W2Nb2S4TeSe3 [Pm] by r2SCAN+rVV10 (remark: doubtful: the cell and its end members may not have kept one structure) -> ΔE_mix vs. R3m WNbS2Se2 and R3m WNbS2Te2 2.147 meV/atom
WNbS2TeSe [Pm] by LAK (remark: doubtful: it includes the strain energy of another functional's geometry) -> ΔE_mix vs. R3m WNbS2Se2 and R3m WNbS2Te2 -5.487 meV/atom